Simulation summary

## Bi2SeTe2, nanosheet
CHGNet 0.3.0 (machine-learned potential) results
lowest zone-center optical phonon frequency (negative if imaginary): 10.73 1/cm

## trigonal ordered Mg0.25Zn0.75S (space group P3m1, no. 156), +3% isotropic strain within the (0001) plane
DFT (PBE) results
remark: doubtful
lowest zone-center optical phonon frequency (negative if imaginary): 35.96 1/cm

## hexagonal SrScGeH (space group P-6m2, no. 187)
DFT-LDA results
lowest zone-center optical phonon frequency (negative if imaginary): 102.7 1/cm

## rhombohedral ordered Ge1.5Si1.5N4 (space group R3, no. 146)
PET-OMAD-S (machine-learned potential) results
lowest zone-center optical phonon frequency (negative if imaginary): 164.3 1/cm